Relaxed structures from a DFT study of Ni(dmap)2 adsorbed on Ni/Si-terminated NiSi(111) precovered with 1.3 dmap per nm²

They can include metastable forms and reference structures, such as a clean host or a free molecule. Learned potentials proposed many of the starting structures, and made any amorphous part.

A slab (C20H48N4Ni57O4Si64), relaxed in rev-vdW-DF2 with the first 68 atoms held:
197
Lattice="12.7812 0 0 -2.3901 12.0786 0 0 0 35" pbc="T T F"
Si 12.391 1.375 6
Si 5.402 4.395 6
Si 11.195 7.415 6
Si 4.207 10.434 6
Ni 7.761 0.351 6.214
Ni 0.773 3.371 6.214
Ni 6.566 6.391 6.214
Ni -0.422 9.41 6.214
Si 2.795 2.331 6.349
Si 8.588 5.351 6.349
Si 1.6 8.37 6.349
Si 7.393 11.39 6.349
Si 8.068 2.721 6.425
Si 1.08 5.741 6.425
Si 6.873 8.76 6.425
Si -0.115 11.78 6.425
Ni 10.09 1.681 6.56
Ni 3.102 4.701 6.56
Ni 8.895 7.721 6.56
Ni 1.907 10.74 6.56
Si 5.46 0.657 6.774
Si 11.253 3.677 6.774
Si 4.265 6.697 6.774
Si 10.058 9.716 6.774
Ni 4.741 2.824 7.511
Ni 10.534 5.844 7.511
Ni 3.546 8.863 7.511
Ni 9.339 11.883 7.511
Ni 1.213 1.257 7.78
Ni 7.007 4.277 7.78
Ni 0.018 7.296 7.78
Ni 5.811 10.316 7.78
Si 7.483 0.404 8.517
Si 0.494 3.424 8.517
Si 6.288 6.443 8.517
Si -0.701 9.463 8.517
Ni 8.646 2.4 8.731
Ni 1.658 5.42 8.731
Ni 7.451 8.439 8.731
Ni 0.463 11.459 8.731
Si 10.668 1.36 8.866
Si 3.16 1.75 8.942
Si 3.68 4.379 8.866
Si 8.953 4.77 8.942
Si 9.473 7.399 8.866
Si 1.965 7.789 8.942
Si 2.485 10.419 8.866
Si 7.758 10.809 8.942
Ni 5.182 0.71 9.077
Ni 10.975 3.73 9.077
Ni 3.987 6.749 9.077
Ni 9.78 9.769 9.077
Si 6.345 2.706 9.291
Si -0.643 5.725 9.291
Si 5.15 8.745 9.291
Si -1.838 11.765 9.291
Ni -0.167 1.853 10.028
Ni 5.627 4.873 10.028
Ni -1.362 7.892 10.028
Ni 4.432 10.912 10.028
Ni 9.087 0.286 10.296
Ni 2.099 3.305 10.296
Ni 7.892 6.325 10.296
Ni 0.903 9.345 10.296
Si 8.368 2.453 11.033
Si 1.38 5.472 11.033
Si 7.173 8.492 11.033
Si 0.185 11.512 11.033
Ni 3.719 1.424 11.218
Ni 8.339 10.475 11.196
Ni 9.519 4.467 11.264
Ni 2.55 7.495 11.259
Si 5.743 0.383 11.414
Si 11.53 3.375 11.417
Si 4.579 6.411 11.425
Si 9.828 6.842 11.437
Si 10.368 9.439 11.431
Si 2.847 9.868 11.416
Si 11.014 0.765 11.513
Ni 6.045 2.736 11.547
Si 4.029 3.792 11.491
Ni -2.135 11.789 11.542
Ni -0.932 5.76 11.578
Ni 4.875 8.791 11.57
Si 1.43 1.727 11.807
Si 7.221 4.736 11.766
Si 0.255 7.755 11.753
Si 6.062 10.791 11.779
Ni 0.704 3.921 12.546
Ni 6.514 6.956 12.605
Ni 7.621 0.892 12.689
Ni 2.959 5.358 12.846
Ni -0.557 9.974 12.786
Ni 1.767 11.398 12.843
Ni 9.922 2.319 12.872
Ni 8.771 8.379 12.869
Si 3.44 1.407 13.604
Si 9.159 4.37 13.631
Ni 10.329 6.447 13.642
Si 2.19 7.383 13.635
Ni 3.336 9.459 13.595
Si 8.049 10.46 13.57
Ni 4.57 3.502 13.726
Ni 11.538 0.492 13.76
Si -1.561 11.696 13.828
Si 6.61 2.545 13.855
Ni -0.121 7.617 13.927
Si 5.275 8.413 13.929
Ni 1.086 1.795 14.027
Si 11.869 2.879 14.018
Ni 6.84 4.757 13.957
Si -0.524 5.36 13.953
Si 4.881 5.9 14.025
Ni 5.672 10.66 13.951
Si 10.672 8.733 14.072
Si 3.653 11.731 14.114
Si 1.198 9.597 14.243
Si 9.308 0.491 14.303
Si 2.356 3.627 14.268
Si 8.173 6.606 14.261
O 5.619 0.114 15.689
O 10.483 9.312 15.67
H 8.429 9.264 15.816
H 3.315 9.396 16.196
H 0.737 11.943 16.215
N 1.265 9.887 16.313
N 8.153 6.777 16.367
C 9.321 9.062 16.45
H -0.634 10.8 16.41
H 7.481 4.769 16.541
H 9.259 4.973 16.539
H 6.045 6.691 16.505
H 10.216 7.093 16.547
H 6.714 8.346 16.509
H -0.284 8.451 16.542
H 1.38 7.792 16.664
C 0.396 11.027 16.714
C 2.679 10.044 16.823
H 5.322 10.745 16.78
C 8.31 5.394 16.9
C 6.866 7.322 16.875
C 9.296 7.588 16.897
C 0.728 8.636 16.926
C 3.27 11.457 16.9
H 9.351 11.068 17.237
H 7.529 0.279 17.503
C 4.693 11.354 17.451
C 9.312 10.037 17.618
H 2.666 12.051 17.612
H 0.433 11.155 17.81
H 2.69 9.648 17.854
H 8.31 5.433 18.002
H 6.877 7.312 17.979
H 9.254 7.514 17.999
H 0.7 8.758 18.024
H 8.396 9.918 18.218
H 10.183 9.867 18.274
H 4.696 10.908 18.459
H 8.501 6.503 20.422
H 8.791 8.276 20.392
H 10.907 6.147 20.87
C 8.546 7.416 21.037
H -1.359 7.857 21.076
H 0.835 6.401 21.54
H 7.551 7.583 21.472
H -0.15 4.899 21.633
C 10.969 6.983 21.585
C 9.576 7.237 22.148
C 0.218 5.763 22.2
N -0.936 6.534 22.711
H 9.6 8.184 22.742
H 0.214 8.324 22.854
O 9.248 6.141 22.953
H 0.806 5.407 23.054
C -0.435 7.691 23.49
H 8.111 4.183 23.574
H 9.358 2.907 23.69
Ni 10.708 5.502 23.889
H -1.28 8.288 23.854
C 8.713 3.581 24.266
H 0.135 7.306 24.345
O -0.614 4.839 24.8
H 8.057 2.988 24.931
N 9.557 4.499 25.07
H 8.113 6.024 25.09
H 10.629 2.744 25.514
C 8.661 5.414 25.819
C 10.457 3.72 25.989
C 11.81 4.43 26.093
H -0.24 3.666 26.442
H 7.955 4.825 26.434
H 9.249 6.064 26.473
H 11.253 6.438 26.757
H 9.951 3.552 26.958
C -0.914 5.591 27.098
H 0.123 5.949 27.172
H 11.535 5.286 28.105
